Simulation summary

Task: estimate the r2SCAN+rVV10 result for a single niobium atom on the (100) face of copper.
Answer: adatom–Cu bond length (shortest) at the lowest-barrier diffusion transition state 2.41 Å, adatom height at the transition state of the easiest hop, relative to the clean surface's outermost atom 1.85 Å, Bader charge in the transition state (TS) of the easiest hop 0.61 e and Hirshfeld spin moment (absolute value) of the diffusing adatom at the top of the lowest hopping barrier 2.80 μ_B